First-principles data

At the a learned potential, on a structure that the potential relaxed and DFT didn't level, Pt5Ba6Te16 (C2/m) shows a volume by a learned potential, on a structure that it relaxed and DFT didn't of 32.68 Å³ per atom, a formation energy by a learned potential, on a structure that it relaxed and DFT didn't of -1.060 eV per atom and an energy above rivals by a learned potential, on a structure that it relaxed and DFT didn't of 102 meV per atom.
According to a learned potential, on a structure that the potential relaxed and DFT didn't, In2AuPdRh (Amm2) has a volume by a learned potential, on a structure that it relaxed and DFT didn't of 16.64 Å³ per atom, a formation energy by a learned potential, on a structure that it relaxed and DFT didn't of -0.434 eV per atom and an energy above rivals by a learned potential, on a structure that it relaxed and DFT didn't of 47 meV per atom.
According to a learned potential, on a structure that the potential relaxed and DFT didn't, Nb6Ag8O19 (I23) has a volume by a learned potential, on a structure that it relaxed and DFT didn't of 12.49 Å³ per atom, a formation energy by a learned potential, on a structure that it relaxed and DFT didn't of -1.810 eV per atom and an energy above rivals by a learned potential, on a structure that it relaxed and DFT didn't of 79 meV per atom.
According to a learned potential, on a structure that the potential relaxed and DFT didn't, Au5CuRb (Pnma) has a volume by a learned potential, on a structure that it relaxed and DFT didn't of 19.37 Å³ per atom, a formation energy by a learned potential, on a structure that it relaxed and DFT didn't of 0.048 eV per atom and an energy above rivals by a learned potential, on a structure that it relaxed and DFT didn't of 148 meV per atom.
At the a learned potential, on a structure that the potential relaxed and DFT didn't level, RuMg2Te3 (P-31m) shows a volume by a learned potential, on a structure that it relaxed and DFT didn't of 22.98 Å³ per atom, a formation energy by a learned potential, on a structure that it relaxed and DFT didn't of -0.597 eV per atom and an energy above rivals by a learned potential, on a structure that it relaxed and DFT didn't of 227 meV per atom.
At the a learned potential, on a structure that the potential relaxed and DFT didn't level, SrNa2Br4 (P4122) shows a volume by a learned potential, on a structure that it relaxed and DFT didn't of 33.42 Å³ per atom, a formation energy by a learned potential, on a structure that it relaxed and DFT didn't of -2.057 eV per atom and an energy above rivals by a learned potential, on a structure that it relaxed and DFT didn't of 44 meV per atom.